Q: What does r2SCAN+rVV10 give for PbUSn2S6 [R3]?
A: The number of electrons in occupied 5s states per Sn atom is 1.8, the barycentre of the filled part of the Sn 5s band referenced to the valence band edge Ev is -5.17 eV, the number of electrons in occupied 5p states per Sn atom is 1.6, the number of electrons in occupied 3p states per S atom is 4.5 and the barycentre of the filled part of the S 3p band referenced to the valence band edge Ev is -2.66 eV.

Q: What does r2SCAN give for MgPtCuAl [F-43m]?
A: The elastic constant C11 is 166 GPa, the elastic constant C12 is 123 GPa and the elastic constant C44 is 86.6 GPa.

Q: What does r2SCAN give for the chromium zirconium sulfide Cr2ZrS4 [C2/m]?
A: The formation energy is -1.26 eV atom⁻¹.

Q: What does r2SCAN give for β1-V2H?
A: The Re(ε) at 633 nm is 3.7 and the imaginary dielectric function ε2(633 nm) is 25.